Crystal & Space group & Functional & Result \\
\hline
Li3InN2 & Ibam & r²SCAN & magnetic moment 0.00 μB per atom \\
In2Se5 & Cc & r2SCAN+rVV10 & bulk modulus K 21 GPa \\